First-principles data

| crystal | symmetry | case | method | surface energy [J/m²] |
|---|---|---|---|---|
| Zr2Si3Ge | C2, #5 | (100) surface, film 6.7 angstroms in thickness | DFT (PBE) | 1.59 |
| MgZnO2 | Cm, #8 | (010) surface, film 6.5 angstroms in thickness | r2SCAN meta-GGA | 1.37 |
| FeCoNi2B2 | Fmm2, #42 | (110) surface, film 7.2 angstroms in thickness | DFT (PBEsol) | 2.86 |
| NaYO2 (sodium yttrium oxide) | R-3m, #166 | (11-20) surface, film 5.1 angstroms in thickness | MACE-MPA-0 (machine-learned potential) | 1.47 |